barium hafnium chromium oxide BaHfCr2O7 (Imma, #74) | r²SCAN | near-Fermi-level density of states (DOS, window half-width ≈ 0.4 eV): 0.234 states/eV per atom | degree of spin polarisation around E_F: 100 % | largest atomic spin magnetic moment: 1.979 Bohr magnetons
intermetallic CoCu2Au3In6 (P2/m, #10) | GGA-PBEsol | near-Fermi-level density of states (DOS, window half-width ≈ 0.4 eV): 0.438 states/eV per atom
titanium tin nitride Ti5SnN6 (C2/m, #12), (001) in-plane biaxial strain of +4.5%, no out-of-plane cell relaxation | GGA-PBE | near-Fermi-level density of states (DOS, window half-width ≈ 0.4 eV): 0.550 states/eV per atom | strain energy: 65.69 meV/atom | avg. in-plane stress (+ = tension): 20.47 GPa
Ti4V3N7 (C2/m) | TPSS | near-Fermi-level density of states (DOS, window half-width ≈ 0.4 eV): 0.461 states/eV per atom
tantalum tungsten carbide Ta3WC4 (C2/c, #15) | LDA+SOC | near-Fermi-level density of states (DOS, window half-width ≈ 0.4 eV): 0.327 states/eV per atom
indium gallium antimonide In5GaSb6 (C2/m, #12), strained +2.4% in shear between [010] and [001] | r²SCAN (remark: doubtful) | near-Fermi-level density of states (DOS, window half-width ≈ 0.4 eV): 0.512 states/eV per atom
GeBi2Ga2Te7 (P3m1, #156), under 6 GPa | r2SCAN+rVV10 (remark: doubtful: the average over energy may be far from the value at the Fermi level itself, and can even change the other way) | near-Fermi-level density of states (DOS, window half-width ≈ 0.4 eV): 0.292 states/eV per atom
AlB5P6 (Amm2, #38), under 2 GPa | r²SCAN | near-Fermi-level density of states (DOS, window half-width ≈ 0.4 eV): 0.065 states/eV per atom